First-principles data

r²SCAN predicts that hexagonal Hf5ZnIn3 (space group #193) has a quadrupole coupling size (In) of 134 MHz and a highest NQR line (In) of 20.9 MHz.
r2SCAN+U+rVV10 gives triclinic CsHg2MnCl8 (space group #2) a quadrupole coupling size (Hg) of 503 MHz, a highest NQR line (Hg) of 253 MHz, a field gradient Vzz (Mn) of -1.10 ×10²¹ V/m², a field gradient's asymmetry (Mn) of 0.42, a quadrupole coupling size (Mn) of 8.75 MHz and a highest NQR line (Mn) of 2.54 MHz.
r2SCAN+rVV10 predicts that monoclinic NaIrH2Cl8 (space group #12) has a quadrupole coupling size (Ir) of 563 MHz and a highest NQR line (Ir) of 281 MHz.
r²SCAN gives orthorhombic CuAuAl (space group #40) a quadrupole coupling size (Au) of 258 MHz and a highest NQR line (Au) of 129 MHz.
r²SCAN predicts that orthorhombic HfIrAl2 (space group #63) has a quadrupole coupling size (Ir) of 317 MHz and a highest NQR line (Ir) of 162 MHz.
r²SCAN predicts that La2Rh4AuSb3 (space group P-4m2) has a quadrupole coupling size (Au) of 87.2 MHz and a highest NQR line (Au) of 43.6 MHz.
r2SCAN+rVV10 gives tetragonal Na4HgBr4 (space group #87) a quadrupole coupling size (Hg) of 20.0 MHz and a highest NQR line (Hg) of 10.0 MHz.
r2SCAN+rVV10 gives monoclinic CsAuBr4 (space group #15) a quadrupole coupling size (Au) of 59.2 MHz and a highest NQR line (Au) of 31.1 MHz.
r²SCAN predicts that trigonal LiHgRhF6 (space group #163) has a quadrupole coupling size (Hg) of 46.1 MHz and a highest NQR line (Hg) of 23.1 MHz.
r²SCAN gives hexagonal CaPt6CuB2 (space group #191) a quadrupole coupling size (B) of 0.174 MHz and a highest NQR line (B) of 0.087 MHz.
r²SCAN predicts that monoclinic Ti3Ni2Ir2 (space group #12) has a quadrupole coupling size (Ir) of 278 MHz and a highest NQR line (Ir) of 156 MHz.
r2SCAN+rVV10 predicts that Pd2AuTe4 (space group C2/m) has a quadrupole coupling size (Au) of 80.6 MHz and a highest NQR line (Au) of 43.9 MHz.